Computed values

## Hf4 Si5 Ti4 (Cmmm), +3% biaxial strain in the (001) plane
DFT-PBE results
a: 8.337 angstrom
b: 9.036 angstrom
lattice parameter c: 6.548 angstrom
calculated density: 7.040 g/cm3
mean NN distance: 2.646 angstrom
shortest Hf–neighbor distance in the first coordination shell: 2.689 angstrom

## TiNbRu4Al2 (P4/mmm)
AM05 results
DOS within ~0.2 eV of E_F: 0.551 states/eV per atom

## elpasolite (dipotassium sodium hexafluoroaluminate), +1% biaxial strain in the (111) plane
DFT-PBEsol results
calculated direct band gap: 6.941 eV

## sederholmite (nickel selenide)
DFT-PBE results
calculated density: 7.383 g/cm3
mean NN distance: 2.504 angstrom
a: 3.701 angstrom
lattice parameter c: 5.220 angstrom
average Ni-site bond length (6 nearest neighbors): 2.504 angstrom
experiment: density 7.2 g/cm³ (hexagonal, 298 K), a = 3.66, c = 5.36 Å (NiAs type)

## ZnRh (Pm-3m)
PET-OMat-S (machine-learned potential) results
cell volume per atom: 13.8 Å³/atom

## cubic potassium borohydride (F-43m), +2% uniaxial strain along [110], other dimensions held
DFT-r2SCAN results
remark: doubtful
effective mass of electrons: 0.66 m_e

## TaRuO4 (P21/c)
DFT-PBE results
a: 4.990 angstrom
b: 4.995 angstrom
lattice parameter c: 5.018 angstrom
calculated density: 9.190 g/cm3
mean NN distance: 2.025 angstrom
β (conventional cell): 90.99 deg

## Ag1 Au1 In1 Pd1 (P3m1)
DFT-r2SCAN results
remark: doubtful: it includes the strain energy of another functional's geometry
formation enthalpy: -0.14 eV per atom